cuspidine-type La₄Ga₂O₉, (122̄) face
functional: r2SCAN
remark: perhaps lowered by a distortion
surface energy: 1.09 J/m²

Zr₅Al₁₃Ge₂ in Immm, No. 71, (101) face
functional: r2SCAN
surface energy: 1.69 J/m²

Hf₂Ta₄Rh₅Ir₂Sb₇ in P1, No. 1, (11̄0) face
functional: r2SCAN
remark: may be polar
surface energy: 1.75 J/m²

V₃Ni₂Si in Fd3̄m, No. 227, (331) face, treated as non-magnetic
functional: PBEsol
surface energy: 2.64 J/m²

InGaS3 in R3m, (11-26) surface
functional: r²SCAN+rVV10
remark: perhaps lowered by a distortion
surface energy: 0.59 J/m²

NaGdZn₆V₁₆O₄₈ in C2, No. 5, (100) face
functional: r2SCAN
surface energy: 0.67 J/m²

Hf₄TiTa₂C₆O₂ in P3̄m1, No. 164, (0001) face
functional: r2SCAN
surface energy: 0.04 J/m²

ZnB₆N₆ in Pmm2, No. 25, (010) face
functional: r2SCAN
surface energy: 0.05 J/m²

Cd₁₃TeS₁₂ in R3̄, No. 148, (101̄1) face
functional: r²SCAN+rVV10
surface energy: 0.61 J/m²

RhIr₃Si₂ in P2₁/m, No. 11, (001) face
functional: r2SCAN
surface energy: 2.27 J/m²

CaMn₂As₂ in P3̄m1, No. 164, (112̄1) face
functional: r2SCAN
surface energy: 1.19 J/m²

SiTeS in Cc, No. 9, (111̄) face
functional: r²SCAN+rVV10
remark: may be polar
surface energy: 0.59 J/m²

La6PdGa2 in P-62m, (10-10) surface
functional: r2SCAN
surface energy: 0.88 J/m²

Cd4S3Br2 in I-4m2, (001) surface
functional: r²SCAN+rVV10
surface energy: 0.11 J/m²

Al₃VO₆ in R3, No. 146, (21̄1̄3) face
functional: r²SCAN+U
surface energy: 1.95 J/m²

FeCoNi2 in P4/mmm, (111) surface
functional: r2SCAN
surface energy: 2.38 J/m²